| Formula | Case | Method | Remark | Result |
|---|---|---|---|---|
| a-InGaZnO4 (cooling rate 270 K/ps) | In atom (bonded to 6 O; 3.80 Å from the defect) at an O vacancy (charge +2; the missing O was bonded to 1 In, 2 Ga and 1 Zn; nearest metals Ga at 2.1 Å, In at 2.2 Å, Ga at 2.3 Å, Zn at 2.4 Å and Ga at 3.6 Å) | DFT (r2SCAN) | such values missed their lab check, which had only other elements; a learned potential made the glass | ¹¹⁵In quadrupole coupling C_Q (eQV_zz/h) -258 MHz; quadrupolar asymmetry 0.32 |
| a-InGaZnO (In:Ga:Zn = 1:3:2) | In atom (bonded to 6 O at 2.11 to 2.37 Å), melt-quench model no. 4, without defects | r2SCAN with semicore states | such values missed their lab check, which had only other elements; a learned potential made the glass | ¹¹⁵In quadrupole coupling C_Q (eQV_zz/h) -263 MHz |
| a-InGaZnO (In:Ga:Zn = 2:1:1) | In atom (bonded to 6 O at 2.10 to 2.42 Å), melt-quench model no. 6, without defects | r2SCAN with semicore states | such values missed their lab check, which had only other elements; a learned potential made the glass; the sign means little, as η is near 1 | ¹¹⁵In quadrupole coupling C_Q (eQV_zz/h) -264 MHz |
| a-In-Zn-O (cation ratio In:Zn = 2:1) | In atom (bonded to 5 O at 2.06 to 2.30 Å), melt-quench model no. 1, without defects | DFT (r2SCAN) | such values missed their lab check, which had only other elements; a learned potential made the glass | ¹¹⁵In quadrupole coupling C_Q (eQV_zz/h) 165 MHz; quadrupolar asymmetry 0.67 |
| a-InGaZnO (In:Ga:Zn = 4:1:1) | In atom (bonded to 5 O; 3.93 Å from the defect) at interstitial H (charge -1; as H on metal; nearest metals Zn at 1.7 Å, In at 2.1 Å, Ga at 2.2 Å, In at 3.2 Å and In at 3.7 Å) | HSE06 on r2SCAN geometries | such values missed their lab check, which had only other elements; a learned potential made the glass; usually not the lowest form at this charge; includes a lasting rearrangement of the glass | ¹¹⁵In quadrupole coupling C_Q (eQV_zz/h) 236 MHz |
| a-InGaZnO (In:Ga:Zn = 5:1:3) | In atom (bonded to 5 O; 3.89 Å from the defect) at an O vacancy holding two H (charge 0; as two H on metals; the missing O was bonded to 3 In and 1 Zn; nearest metals In at 2.0 Å, In at 2.5 Å, Zn at 2.5 Å, In at 2.7 Å and In at 2.8 Å) | DFT (r2SCAN) | such values missed their lab check, which had only other elements; a learned potential made the glass; includes a lasting rearrangement of the glass | ¹¹⁵In quadrupole coupling C_Q (eQV_zz/h) 237 MHz; quadrupolar asymmetry 0.21 |
| amorphous In-Ga-Zn oxide (In:Ga:Zn = 2:3:1) | In atom (bonded to 6 O; 3.18 Å from the defect) at interstitial H (charge +1; as a hydroxyl; nearest metals Ga at 2.4 Å, Ga at 2.5 Å, Ga at 2.8 Å, Ga at 2.8 Å and In at 3.2 Å) | HSE06 on r2SCAN geometries | such values missed their lab check, which had only other elements; a learned potential made the glass | ¹¹⁵In quadrupole coupling C_Q (eQV_zz/h) -185 MHz |
| amorphous In-Ga-Zn oxide (In:Ga:Zn = 3:1:1) | In atom (bonded to 5 O at 2.06 to 2.34 Å), defect-free, quenched sample 4 | r2SCAN with semicore states | such values missed their lab check, which had only other elements; a learned potential made the glass | ¹¹⁵In quadrupole coupling C_Q (eQV_zz/h) 202 MHz |
| a-In-Ga-O (cation ratio In:Ga = 1:2) | In atom (bonded to 6 O; 2.66 Å from the defect) at interstitial H (charge -1; as a hydroxyl; nearest metals In at 2.6 Å, In at 2.7 Å, Ga at 2.9 Å, Ga at 3.0 Å and Ga at 3.2 Å) | LAK on r2SCAN geometries | such values missed their lab check, which had only other elements; a learned potential made the glass; metals trap two of the electrons, and in HSE06 such forms are almost never as stable as charge +1; includes a lasting rearrangement of the glass | ¹¹⁵In quadrupole coupling C_Q (eQV_zz/h) 144 MHz |
| In2O3 with an amorphous structure | In atom (bonded to 6 O at 2.03 to 2.39 Å), melt-quench model no. 3, without defects | HSE06 on r2SCAN geometries | such values missed their lab check, which had only other elements; a learned potential made the glass | ¹¹⁵In quadrupole coupling C_Q (eQV_zz/h) -331 MHz |
| a-InGaZnO (In:Ga:Zn = 4:2:3) | In atom (bonded to 5 O; 3.95 Å from the defect) at an O vacancy (charge +2; the missing O was bonded to 1 In, 1 Ga and 1 Zn; nearest metals Zn at 2.2 Å, In at 2.2 Å, Ga at 2.3 Å, Zn at 3.3 Å and In at 3.4 Å) | LAK on r2SCAN geometries | such values missed their lab check, which had only other elements; a learned potential made the glass | ¹¹⁵In quadrupole coupling C_Q (eQV_zz/h) -195 MHz |
| amorphous In-Ga-Zn oxide (In:Ga:Zn = 3:2:1) | In atom (with a share of the trapped electrons; neighbours O at 2.16, 2.21 and 2.46 Å; nearest metal Ga at 3.00 Å; 1.43 Å from the defect) at an O vacancy (charge 0; the missing O was bonded to 3 In and 1 Ga; nearest metals In at 1.4 Å, Ga at 2.1 Å, In at 2.3 Å, In at 2.6 Å and Zn at 3.3 Å) | HSE06 on r2SCAN geometries | such values missed their lab check, which had only other elements; a learned potential made the glass; it may ionize in a larger cell; the sign means little, as η is near 1 | ¹¹⁵In quadrupole coupling C_Q (eQV_zz/h) 286 MHz; quadrupolar asymmetry 0.98 |
| a-InGaZnO (In:Ga:Zn = 5:1:6) | In atom (bonded to 5 O; to 6 O without the defect; 3.25 Å from the defect) at interstitial H (charge -1; as H on metal; nearest metals In at 1.9 Å, In at 1.9 Å, In at 2.8 Å, Zn at 3.0 Å and Zn at 3.2 Å) | HSE06 on r2SCAN geometries | such values missed their lab check, which had only other elements; a learned potential made the glass; usually not the lowest form at this charge | ¹¹⁵In quadrupole coupling C_Q (eQV_zz/h) -363 MHz |
| a-In-Ga-O (cation ratio In:Ga = 1:1) | In atom (bonded to 6 O; 3.23 Å from the defect) at an O vacancy (charge 0; the missing O was bonded to 1 In and 2 Ga; nearest metals Ga at 1.6 Å, In at 1.6 Å, Ga at 2.7 Å, Ga at 3.0 Å and In at 3.2 Å) | DFT (r2SCAN) | such values missed their lab check, which had only other elements; a learned potential made the glass; the sign means little, as η is near 1 | ¹¹⁵In quadrupole coupling C_Q (eQV_zz/h) 185 MHz; quadrupolar asymmetry 0.94 |
| a-In-Zn-O (cation ratio In:Zn = 5:1) | In atom (bonded to 6 O; 3.96 Å from the defect) at an O vacancy holding one H (charge +1; as H on metal; the missing O was bonded to 4 In and 1 Zn; nearest metals Zn at 1.9 Å, In at 2.4 Å, In at 2.6 Å, In at 2.8 Å and In at 2.8 Å) | DFT (r2SCAN) | such values missed their lab check, which had only other elements; a learned potential made the glass | ¹¹⁵In quadrupole coupling C_Q (eQV_zz/h) -179 MHz; quadrupolar asymmetry 0.19 |
| a-In-Zn-O (cation ratio In:Zn = 1:1) | In atom (neighbours O at 2.10, 2.21, 2.28, 2.37 and 2.45 Å; H at 1.84 Å; nearest metal In at 3.12 Å; 1.84 Å from the defect) at interstitial H (charge -1; as H on metal; nearest metals In at 1.8 Å, Zn at 1.9 Å, In at 2.5 Å, In at 2.8 Å and Zn at 2.8 Å) | LAK on r2SCAN geometries | such values missed their lab check, which had only other elements; a learned potential made the glass; usually not the lowest form at this charge; the sign means little, as η is near 1 | ¹¹⁵In quadrupole coupling C_Q (eQV_zz/h) -326 MHz; quadrupolar asymmetry 0.96 |
| a-InGaZnO (In:Ga:Zn = 3:1:2) | In atom (bonded to 6 O; to 5 O without the defect; 3.42 Å from the defect) at interstitial H (charge -1; as a hydroxyl; nearest metals Ga at 2.3 Å, In at 2.7 Å, In at 2.7 Å, Zn at 3.1 Å and In at 3.2 Å) | HSE06 on r2SCAN geometries | such values missed their lab check, which had only other elements; a learned potential made the glass; metals trap two of the electrons, and in HSE06 such forms are almost never as stable as charge +1; includes a lasting rearrangement of the glass | ¹¹⁵In quadrupole coupling C_Q (eQV_zz/h) 149 MHz |
| a-InGaZnO (In:Ga:Zn = 2:1:2) | In atom (bonded to 5 O at 2.09 to 2.16 Å), melt-quench model no. 1, without defects | DFT (r2SCAN) | such values missed their lab check, which had only other elements; a learned potential made the glass; the sign means little, as η is near 1 | ¹¹⁵In quadrupole coupling C_Q (eQV_zz/h) -159 MHz; quadrupolar asymmetry 0.99 |
| a-InGaZnO (In:Ga:Zn = 1:1:2) | In atom (with a share of the trapped electrons; neighbours O at 2.13, 2.13 and 2.26 Å; nearest metal Zn at 2.71 Å; 2.75 Å from the defect) at interstitial H (charge -1; as a hydroxyl; nearest metals In at 2.5 Å, In at 2.6 Å, In at 2.8 Å, Zn at 2.8 Å and Ga at 3.0 Å) | DFT (r2SCAN) | such values missed their lab check, which had only other elements; a learned potential made the glass; metals trap two of the electrons, and in HSE06 such forms are almost never as stable as charge +1; includes a lasting rearrangement of the glass | ¹¹⁵In quadrupole coupling C_Q (eQV_zz/h) -411 MHz; quadrupolar asymmetry 0.55 |
| a-In-Zn-O (cation ratio In:Zn = 1:3) | In atom (bonded to 6 O at 2.12 to 2.40 Å), melt-quench model no. 1, without defects | LAK on r2SCAN geometries | such values missed their lab check, which had only other elements; a learned potential made the glass | ¹¹⁵In quadrupole coupling C_Q (eQV_zz/h) -226 MHz |
| amorphous In-Ga oxide (In:Ga = 3:1) | In atom (bonded to 6 O; 3.64 Å from the defect) at an O vacancy (charge +2; the missing O was bonded to 3 In and 1 Ga; nearest metals Ga at 1.9 Å, In at 2.3 Å, In at 2.5 Å, In at 2.5 Å and In at 3.4 Å) | HSE06 on r2SCAN geometries | such values missed their lab check, which had only other elements; a learned potential made the glass; includes a lasting rearrangement of the glass | ¹¹⁵In quadrupole coupling C_Q (eQV_zz/h) 71 MHz |
| a-InGaZnO (In:Ga:Zn = 1:3:6) | In atom (bonded to 4 O; to 5 O without the defect; 2.69 Å from the defect) at an O vacancy holding two H (charge +2; as one H on metal and a hydroxyl; the missing O was bonded to 1 In, 1 Ga and 1 Zn; nearest metals Ga at 2.1 Å, Zn at 2.5 Å, In at 2.7 Å, Zn at 3.3 Å and Ga at 3.5 Å) | HSE06 on r2SCAN geometries | such values missed their lab check, which had only other elements; a learned potential made the glass | ¹¹⁵In quadrupole coupling C_Q (eQV_zz/h) 672 MHz |